According to r²SCAN, zirconia (P2₁/c) (baddeleyite, a < b < c, β = 99°, uniaxial tensile stress along [100]) has a dilatation at 11.2% applied strain in tension of 5.1 %, a dilatation at 11.9% applied strain in tension of 5.4 % and a dilatation at 12.2% applied strain in tension of 5.7 %. According to r²SCAN, beryllium telluride (F4̄3m) (stretched along [110], otherwise unconstrained) has a dilatation at 30% applied strain in tension of 13.5 % and a dilatation at 32.5% applied strain in tension of 14.3 %. At the r²SCAN level, scandium nitride (Fm3̄m) (pure shear stress on the (110) plane in the [11̄0] direction) (remark: past the first instability in r2SCAN) shows a relative volume change at 7% shear strain of 0.8 %, a relative volume change at 10.5% shear strain of 1.7 %, a relative volume change at 14% shear strain of 3.0 %, a relative volume change at 17.5% shear strain of 4.6 %, a relative volume change at 21% shear strain of 6.4 % and a relative volume change at 24.5% shear strain of 8.4 %. According to r²SCAN, GeTe (R3m) (polar rhombohedral structure, in tension along [2-1-10], other stresses relaxed) (remark: past the first instability in r2SCAN) has a dilatation at 5% applied strain in tension of 2.1 %, a dilatation at 7.5% applied strain in tension of 3.5 %, a dilatation at 10% applied strain in tension of 5.0 %, a dilatation at 12.5% applied strain in tension of 6.5 %, a dilatation at 15% applied strain in tension of 8.0 % and a dilatation at 17.5% applied strain in tension of 9.4 %. At the r²SCAN level, tin dioxide (P4₂/mnm) (rutile-type, (110)[001] shear, all other stress components relaxed) shows a relative volume change at 21% shear strain of 1.4 %, a relative volume change at 24.5% shear strain of 1.9 %, a relative volume change at 28% shear strain of 2.6 % and a relative volume change at 31.5% shear strain of 3.3 %. According to r²SCAN, a periodically ordered alloy containing 1 Ir_Ru per 16 Ru lattice sites in ruthenium (P6₃/mmc) (neutral Ru₁₅Ir supercell, space group P6̄m2, uniaxial tension along [0001], all other stress components relaxed) has a dilatation at 11% applied strain in tension of 6.9 %, a dilatation at 12.5% applied strain in tension of 7.8 % and a dilatation at 15% applied strain in tension of 9.0 %. According to r²SCAN, a periodically ordered alloy containing 1 N_As per 8 As lattice sites in gallium arsenide (F4̄3m) (neutral Ga₈As₇N supercell, space group F4̄3m, uniaxial tension along [111], all other stress components relaxed) (remark: the structure may change to another form before the highest stress) has a dilatation at 20.3% applied strain in tension of 17.0 % and a dilatation at 21.6% applied strain in tension of 18.3 %. At the r²SCAN level, barium fluoride (Fm3̄m) (fluorite structure, uniaxial tension along [100], all other stress components relaxed) shows a dilatation at 1% applied strain in tension of 0.3 %, a dilatation at 2.5% applied strain in tension of 0.9 %, a dilatation at 5% applied strain in tension of 1.8 %, a dilatation at 7.5% applied strain in tension of 2.6 %, a dilatation at 10% applied strain in tension of 3.5 % and a dilatation at 12.5% applied strain in tension of 4.5 %. At the r²SCAN level, an ordered alloy with As on 1 of 16 Ge sites in Ge (Fd-3m) (neutral Ge15As cell of symmetry F-43m, in shear on (111) along [11-2], other stresses relaxed) shows a relative volume change at 1.4% shear strain of 0.0 %, a relative volume change at 3.5% shear strain of -0.1 %, a relative volume change at 7% shear strain of -0.2 %, a relative volume change at 10.5% shear strain of -0.6 %, a relative volume change at 14% shear strain of -1.1 % and a relative volume change at 17.5% shear strain of -1.2 %. At the r²SCAN level, ZrAl3 (I4/mmm) (D023 structure, in tension along [100], other stresses relaxed) shows a dilatation at 1% applied strain in tension of 0.6 %, a dilatation at 2.5% applied strain in tension of 1.5 %, a dilatation at 5% applied strain in tension of 3.1 %, a dilatation at 7.5% applied strain in tension of 4.8 % and a dilatation at 10% applied strain in tension of 6.3 %. According to r²SCAN, hafnium oxide (Pca2₁) (polar orthorhombic, axes b < c < a, uniaxial tension along [100], other stresses relaxed) has a dilatation at 1% applied strain in tension of 0.5 %, a dilatation at 2.5% applied strain in tension of 1.4 %, a dilatation at 3.8% applied strain in tension of 2.3 %, a dilatation at 4.4% applied strain in tension of 2.8 % and a dilatation at 5% applied strain in tension of 3.5 %. According to r²SCAN, tungsten (Pm3̄n) (A15-type structure, tensile axis [111], uniaxial stress state) has a dilatation at 1% applied strain in tension of 0.3 %, a dilatation at 2.5% applied strain in tension of 0.8 %, a dilatation at 5% applied strain in tension of 1.6 %, a dilatation at 7.5% applied strain in tension of 2.5 %, a dilatation at 10% applied strain in tension of 3.3 % and a dilatation at 12.5% applied strain in tension of 4.2 %. According to r²SCAN, cobalt aluminide (Pm3̄m) (shear plane (110), shear direction [001], constant isotropic confining pressure 4 GPa, all other stresses relaxed, stress and strain zeroed after pressurization) (remark: run without spin, though a magnetic state lies lower at the highest stress) has a relative volume change at 21% shear strain of 3.0 %, a relative volume change at 24.5% shear strain of 3.9 %, a relative volume change at 28% shear strain of 4.8 %, a relative volume change at 31.5% shear strain of 5.9 % and a relative volume change at 35% shear strain of 6.8 %. According to r²SCAN, rhodium silicide (P2₁3) (B20 structure, tensile strain along [100] with all other stress components zero) has a dilatation at 1% applied strain in tension of 0.3 %, a dilatation at 2.5% applied strain in tension of 0.8 %, a dilatation at 3.8% applied strain in tension of 1.3 %, a dilatation at 4.4% applied strain in tension of 1.5 %, a dilatation at 5% applied strain in tension of 1.8 % and a dilatation at 5.4% applied strain in tension of 2.0 %.